Relaxed structures from a DFT study of Ni on Zn's site in MgZnSe2 (P-4m2)

They can include metastable forms and reference structures, such as a clean host or a free molecule. Learned potentials proposed many of the starting structures, and made any amorphous part.

A periodic cell (Mg12NiSe24Zn11, charge +1, net moment 3 μB), relaxed in DD-RSH-CAM:
48
Lattice="-4.0806 -8.1612 -5.8158 4.0806 -8.1612 5.8158 -8.1612 4.0806 5.8158" pbc="T T T"
Zn -6.132 -6.116 -2.903
Ni -2.041 -6.122 -2.865
Se -2.043 -12.245 -1.503
Se -6.118 -8.16 -1.52
Se -2.05 -8.218 -1.5
Se -6.124 -4.077 -1.51
Se -2.051 -4.034 -1.504
Mg -4.11 -8.168 0.014
Mg -8.161 -4.068 -0.003
Mg -4.105 -4.072 0.015
Se 0.023 -14.28 1.536
Se -4.082 -10.203 1.512
Se -0.008 -10.209 1.512
Se -8.148 -6.119 1.504
Se -4.075 -6.121 1.498
Se -0.015 -6.119 1.502
Se -8.188 -2.041 1.543
Se -4.094 -2.038 1.513
Se -0.015 -2.031 1.507
Zn -10.198 -6.167 2.833
Zn -6.115 -10.2 2.91
Zn -2.057 -10.195 2.92
Zn -6.107 -6.12 2.908
Zn -2.056 -6.125 2.921
Zn -6.123 -2.04 2.916
Zn -2.063 -2.046 2.915
Se -6.112 -12.238 4.306
Se -6.111 -8.159 4.306
Se -2.046 -8.163 4.314
Se 2.038 -8.15 4.315
Se -6.115 -4.084 4.313
Se -2.039 -4.081 4.303
Se -6.116 0.002 4.312
Mg -8.138 -12.233 5.8
Mg -8.138 -8.165 5.798
Mg -4.083 -8.168 5.818
Mg -0.017 -8.163 5.83
Mg -8.146 -4.083 5.805
Mg -4.072 -4.076 5.811
Mg -0.019 -4.077 5.826
Mg -8.148 0.005 5.802
Mg -4.071 -0.003 5.805
Se -4.067 -6.119 7.328
Se 0.006 -6.119 7.319
Se -4.079 -2.036 7.329
Zn -6.111 -6.075 8.665
Zn -2.022 -6.119 8.731
Zn -6.122 -2.041 8.687

A periodic cell (Mg12NiSe24Zn11, net moment 2 μB), relaxed in DD-RSH-CAM with forces of up to 0.12 eV/Å left:
48
Lattice="-4.0806 -8.1612 -5.8158 4.0806 -8.1612 5.8158 -8.1612 4.0806 5.8158" pbc="T T T"
Zn -6.182 -6.12 -2.886
Se -2.051 -12.237 -1.512
Se -6.132 -8.17 -1.505
Se -2.042 -8.141 -1.532
Se -6.131 -4.07 -1.507
Se -2.046 -4.101 -1.531
Mg -4.082 -12.234 0
Mg -0.023 -12.23 -0.003
Mg -8.154 -8.164 0.025
Mg -4.073 -8.152 -0.023
Mg -8.149 -4.08 0.018
Mg -4.076 -4.098 -0.02
Se -0.078 -14.278 1.493
Se -4.086 -10.188 1.495
Se -0.013 -10.187 1.494
Se -8.144 -6.121 1.523
Se -4.082 -6.126 1.503
Se -0.001 -6.121 1.499
Se -4.056 -2.052 1.487
Se 0.007 -2.052 1.489
Se -8.094 -2.035 1.515
Ni -10.212 -2.039 2.812
Zn -6.111 -10.196 2.922
Zn -2.049 -10.192 2.899
Zn 2.022 -10.206 2.91
Zn -10.2 -6.114 2.905
Zn -6.105 -6.129 2.929
Zn -2.039 -6.118 2.902
Zn 2.034 -6.121 2.906
Zn -6.055 -2.047 2.93
Zn -2.023 -2.046 2.9
Se -6.121 -12.228 4.34
Se -6.117 -8.167 4.342
Se -2.038 -8.156 4.308
Se 2.026 -8.162 4.307
Se -6.101 -4.087 4.327
Se -2.039 -4.081 4.309
Se -6.104 -0.001 4.324
Mg -4.06 -8.153 5.827
Mg -0.004 -8.158 5.818
Mg 4.056 -8.165 5.813
Mg -8.17 -4.07 5.794
Mg -4.066 -4.084 5.835
Mg -8.171 -0.013 5.793
Se -4.084 -6.119 7.342
Se -0.033 -6.114 7.322
Se -4.074 -2.044 7.34
Zn -2.053 -6.112 8.753

A periodic cell (Mg12NiSe24Zn11, charge -1, net moment 1 μB), relaxed in DD-RSH-CAM:
48
Lattice="-4.0806 -8.1612 -5.8158 4.0806 -8.1612 5.8158 -8.1612 4.0806 5.8158" pbc="T T T"
Zn -2.037 -10.16 -2.861
Zn -6.11 -6.126 -2.941
Se -2.044 -12.246 -1.509
Se -6.125 -8.164 -1.498
Se -2.037 -8.149 -1.496
Se -6.127 -4.092 -1.511
Se -2.041 -4.107 -1.507
Mg -0.025 -16.298 0.025
Mg -0.017 -12.271 0.023
Mg -4.074 -12.242 0.004
Mg -8.16 -8.159 0.011
Mg -4.051 -8.166 -0.022
Mg -0.027 -8.173 -0.015
Mg -8.149 -4.052 0.026
Mg -4.055 -4.084 -0.028
Mg -0.033 -4.078 -0.02
Se -0.028 -14.283 1.5
Se -4.094 -10.202 1.513
Se 0.005 -10.207 1.507
Se -8.161 -6.12 1.516
Se -4.09 -6.124 1.505
Se 0.009 -6.122 1.5
Se -8.139 -2.04 1.51
Se -4.064 -2.049 1.505
Se 0.02 -2.044 1.505
Ni -10.209 -2.052 2.839
Zn -6.12 -10.207 2.937
Zn -2.035 -10.211 2.905
Zn -6.12 -6.12 2.921
Zn -2.037 -6.122 2.892
Zn 2.034 -6.127 2.915
Zn -6.13 -2.046 2.878
Zn -2.018 -2.035 2.899
Zn 2.026 -10.252 2.954
Se -6.129 -12.251 4.333
Se -6.123 -8.16 4.329
Se -2.042 -8.158 4.304
Se 2.031 -8.167 4.309
Se -6.115 -4.08 4.324
Se -2.039 -4.083 4.313
Se -6.119 -0.013 4.323
Mg -4.071 -8.195 5.841
Mg -0.003 -8.167 5.819
Mg -4.08 -4.094 5.829
Se -4.094 -6.13 7.332
Se -0.03 -6.122 7.323
Se -4.076 -2.046 7.332
Zn -2.061 -6.129 8.744

A periodic cell (Mg12NiSe24Zn11, charge -2), relaxed in DD-RSH-CAM:
48
Lattice="-4.0806 -8.1612 -5.8158 4.0806 -8.1612 5.8158 -8.1612 4.0806 5.8158" pbc="T T T"
Mg -4.098 -8.085 -5.743
Zn -6.063 -6.113 -2.983
Ni -2.052 -6.121 -2.925
Zn -2.049 -10.127 -2.837
Se -2.051 -8.074 -1.583
Se -2.054 -4.165 -1.59
Se -2.036 -12.244 -1.508
Se -6.13 -8.159 -1.516
Se -6.154 -4.089 -1.508
Mg -4.015 -8.153 -0.073
Mg -0.084 -8.165 -0.073
Mg -4.024 -4.08 -0.085
Mg -0.092 -4.071 -0.074
Mg -0.011 -12.311 0.069
Mg -8.173 -4.009 0.056
Se -4.104 -10.19 1.496
Se -0.006 -10.184 1.49
Se -8.175 -6.124 1.498
Se -4.098 -6.115 1.482
Se -0.003 -6.118 1.476
Se -4.079 -2.052 1.488
Se 0.017 -2.053 1.488
Se 0.07 -14.277 1.58
Se -8.259 -2.043 1.569
Zn -6.197 -2.037 2.809
Zn -6.131 -10.203 2.931
Zn -2.038 -10.218 2.897
Zn -6.135 -6.114 2.898
Zn -2.048 -6.128 2.87
Zn 2.018 -6.12 2.903
Zn -2.023 -2.025 2.874
Zn 2.012 -10.269 2.979
Se -6.144 -12.245 4.325
Se -6.138 -8.152 4.317
Se -2.069 -8.156 4.301
Se 2.039 -8.153 4.309
Se -6.129 -4.07 4.297
Se -2.044 -4.081 4.294
Se -6.135 -0.013 4.304
Mg -0.013 -8.163 5.806
Mg -4.098 -4.091 5.8
Mg 0.002 -4.085 5.813
Mg -4.091 0.012 5.798
Mg -4.103 -8.238 5.875
Se -4.111 -6.118 7.312
Se -0.039 -6.123 7.326
Se -4.087 -2.041 7.311
Zn -2.087 -6.124 8.735

A periodic cell (Mg12NiSe24Zn11, charge -2), relaxed in DD-RSH-CAM:
48
Lattice="-4.0806 -8.1612 -5.8158 4.0806 -8.1612 5.8158 -8.1612 4.0806 5.8158" pbc="T T T"
Mg -4.096 -8.133 -5.783
Zn -2.053 -10.196 -2.882
Zn -6.128 -6.117 -2.943
Ni -2.053 -6.121 -2.916
Se -2.045 -12.257 -1.506
Se -6.144 -8.154 -1.51
Se -2.049 -8.182 -1.524
Se -6.154 -4.091 -1.505
Se -2.049 -4.058 -1.527
Mg -4.07 -4.074 -0.051
Mg -0.012 -12.264 0.029
Mg -4.068 -8.169 -0.044
Mg -8.172 -4.058 0.029
Mg -0.034 -4.072 -0.043
Se -0.029 -14.278 1.514
Se -4.093 -10.196 1.493
Se 0.001 -10.184 1.491
Se -8.185 -6.134 1.498
Se -4.099 -6.121 1.464
Se -0.014 -6.12 1.469
Se 0.004 -2.054 1.491
Se -8.16 -2.042 1.511
Se -4.071 -2.046 1.482
Zn -6.127 -10.2 2.92
Zn -2.042 -10.21 2.902
Zn 2.024 -10.203 2.934
Zn -6.131 -6.124 2.896
Zn -2.058 -6.125 2.88
Zn 2.017 -6.119 2.882
Zn -6.136 -2.041 2.861
Zn -2.036 -2.031 2.897
Se -6.137 -12.241 4.329
Se -6.132 -8.156 4.323
Se -2.066 -8.156 4.308
Se 2.036 -8.141 4.31
Se -6.12 -4.076 4.296
Se -2.055 -4.082 4.302
Se -6.126 -0.008 4.302
Mg -4.093 -8.186 5.845
Mg -0.017 -8.16 5.802
Mg -8.19 -4.087 5.771
Mg -4.096 -4.077 5.807
Mg -0.014 -4.078 5.807
Mg -4.097 0 5.806
Se -4.106 -6.107 7.314
Se -0.04 -6.118 7.309
Se -4.091 -2.038 7.316
Zn -2.072 -6.117 8.736

A periodic cell (Mg12NiSe24Zn11, charge +2, net moment 4 μB), relaxed in DD-RSH-CAM:
48
Lattice="-4.0806 -8.1612 -5.8158 4.0806 -8.1612 5.8158 -8.1612 4.0806 5.8158" pbc="T T T"
Zn -6.113 -6.117 -2.926
Ni -2.047 -6.121 -2.844
Se -2.034 -12.248 -1.504
Se -6.117 -8.159 -1.511
Se -2.045 -8.219 -1.503
Se -6.118 -4.076 -1.503
Se -2.042 -4.029 -1.503
Mg -4.09 -8.168 -0.005
Mg -8.168 -4.067 -0.017
Mg -4.083 -4.073 -0.001
Se 0.028 -14.279 1.542
Se -4.082 -10.202 1.528
Se 0.001 -10.211 1.516
Se -8.16 -6.113 1.507
Se -4.077 -6.123 1.515
Se -0.009 -6.121 1.506
Se -4.094 -2.038 1.53
Se -0.012 -2.029 1.512
Se -8.192 -2.042 1.551
Zn -6.129 -10.199 2.896
Zn -2.038 -10.194 2.897
Zn -10.21 -6.167 2.854
Zn -6.123 -6.116 2.897
Zn -2.04 -6.123 2.9
Zn -6.132 -2.04 2.908
Zn -2.049 -2.046 2.897
Se -6.118 -12.238 4.299
Se -6.119 -8.158 4.3
Se -2.041 -8.163 4.323
Se 2.049 -8.15 4.317
Se -6.127 -4.084 4.312
Se -2.04 -4.083 4.314
Se -6.126 0.002 4.311
Mg -8.142 -12.23 5.808
Mg -8.147 -8.168 5.807
Mg -4.09 -8.17 5.805
Mg 0.004 -8.163 5.815
Mg -8.162 -4.086 5.813
Mg -4.083 -4.077 5.807
Mg 0 -4.075 5.808
Mg -8.16 0.006 5.811
Mg -4.08 -0.001 5.801
Se -4.072 -6.127 7.331
Se 0.008 -6.116 7.334
Se -4.087 -2.036 7.33
Zn -6.117 -6.074 8.683
Zn -2.03 -6.123 8.719
Zn -6.13 -2.042 8.703

A periodic cell (Mg12NiSe24Zn11, charge +4, net moment 4 μB), relaxed in DD-RSH-CAM:
48
Lattice="-4.0806 -8.1612 -5.8158 4.0806 -8.1612 5.8158 -8.1612 4.0806 5.8158" pbc="T T T"
Zn -6.106 -6.107 -2.886
Ni -2.042 -6.135 -2.82
Se -2.041 -12.242 -1.506
Se -6.135 -8.173 -1.539
Se -2.072 -8.24 -1.506
Se -6.092 -4.068 -1.506
Se -2.018 -4.044 -1.534
Mg -4.086 -12.212 -0.013
Mg -4.115 -8.171 0.005
Mg -0.02 -8.166 0.011
Mg -8.141 -4.061 -0.01
Mg -4.048 -4.084 -0.003
Se 0.045 -14.287 1.544
Se -4.076 -10.199 1.546
Se 0.011 -10.207 1.53
Se -8.169 -6.126 1.492
Se -4.077 -6.14 1.528
Se -0.002 -6.118 1.511
Se -4.123 -2.061 1.525
Se -8.224 -2.028 1.534
Se -0.029 -2.049 1.516
Zn -10.204 -6.174 2.843
Zn -6.12 -10.182 2.888
Zn -2.027 -10.186 2.902
Zn -6.125 -6.122 2.891
Zn -2.02 -6.117 2.897
Zn 2.035 -6.119 2.907
Zn -6.143 -2.055 2.921
Zn -2.063 -2.053 2.893
Se -6.107 -12.241 4.299
Se -6.136 -8.158 4.296
Se -2.047 -8.159 4.328
Se 2.044 -8.152 4.327
Se -6.17 -4.091 4.293
Se -2.06 -4.093 4.314
Se -6.117 0.006 4.267
Mg -8.135 -12.237 5.81
Mg 0.008 -8.153 5.831
Mg -8.152 -8.149 5.811
Mg -4.101 -8.141 5.804
Mg -4.119 -4.073 5.782
Mg -8.138 0.004 5.813
Mg -4.079 -0.012 5.812
Se -4.054 -6.111 7.341
Se 0.045 -6.098 7.327
Se -4.093 -2.063 7.347
Zn -6.105 -6.053 8.682
Zn -2 -6.097 8.7
